DFT results

formula & system & method & Mo–O separation at the saddle point for the bond that breaks [Å] & lower bound on ν$_{imag}$ of the transition state [cm-1] \\
\hline
clean TiC (100) facet & reaction MoOCl4 → MoCl4* + O*, 1.21 nm² cell & r2SCAN+rVV10 & 2.02 & 579 \\